Calculated properties

- clean (110) face of SnO₂ in the rutile structure, O atom (in ClMoO2; bonded to Mo) of the adsorbed product of the step MoO2Cl2 → MoO2Cl* + Cl*, coverage 0.78 per nm²: r2SCAN+rVV10 (remark: the product may have lower forms) O–Mo bond length 1.66 Å, height above the topmost non-hydrogen atom of the adsorbate-free surface 2.5 Å
- OH/H-terminated Si₀.₅Ge₀.₅(100) (OH on Si and H on Ge of each dimer, alternating sides along the row), O atom (in Cl2HMoO2; bonded to Mo; accepting an H bond from O) of reacted MoO2Cl2 (split into Cl2MoO (on Ge and H) and O (on Ge and Si)), coverage 0.82 per nm²: r2SCAN+rVV10 (remark: one random arrangement of the alloy; other products may be lower) O–Mo bond length 1.66 Å, H···A distance as acceptor A in O–H···A 2.17 Å, height above the topmost non-hydrogen atom of the adsorbate-free surface 1.2 Å